1. gaseous RhF2⁻, triplet, anion of: rhodium difluoride: PBE0-D3(BJ)//ωB97X-D3(BJ) (remark: the singlet is spin-contaminated, so the true gap is probably about twice this) electronic energy difference (singlet minus triplet) 0.45 eV